Formula & Symmetry & Method & Result \\
\hline
C11H11NO3S2 & P-1, #2 & r2SCAN + SOC & spin-orbit-induced spin splitting in the valence band 0.00 meV; linear spin-splitting coefficient for holes 0.00 eV Å; conduction-band spin splitting 0.00 meV; conduction-band spin-splitting constant α 0.00 eV Å \\
C12H8F3N3O & P-1, #2 & r2SCAN+rVV10 & effective mass of electrons 3.30 m_0 \\